DFT results

MgTl₂SnTe₄ (I-42m, no. 121), Sb dopant on a Sn site (SbSn), 1/4 substitution by PBEsol (remark: doubtful) -> total spin moment m_s of the cell 0.490 Bohr magnetons, largest atomic spin magnetic moment 0.052 Bohr magnetons
Ti3Cu2O (P4132), (001) surface, 5.0 Å film by vdW-DF-cx -> electronic DOS in a window of about ±0.2 eV centered on the Fermi energy 1.020 states/eV per atom
HfTiSi (P4/nmm, no. 129), (100) facet, 11.2 Å thick by PET-OMat-S (machine-learned potential) -> surface energy per unit area 2.10 J m-2
Zr3Ti3NbN7 (Cm) by HISS -> electronic DOS in a window of about ±0.4 eV centered on the Fermi energy 0.306 states/eV per atom
MnZn3Te4 (P-42m), P substituting for Te, 1 in 16 by LDA -> calculated widest DOS gap near the Fermi level E_F 0.776 eV, calculated ε(lowest unoccupied) − ε(highest occupied) 0.000 eV
Ta2WMn (Pmma) by HSE06 -> elastic Debye temperature θ_D 359.5 K
HfWTi2O8 (Cmmm), neutral O vacancy (next to 2 Ti and 1 W), 24-atom cell, from the pure elements by r²SCAN -> E_f 5.68 eV
Sr₂ZrPbO₆ (R3, no. 146) by PBEsol -> density ρ 6.652 g/cm3, mean NN distance 2.168 angstrom, lattice parameter along the a axis 5.875 angstrom, c-axis length 14.27 angstrom, avg. distance from Sr to its 6 NNs 2.627 angstrom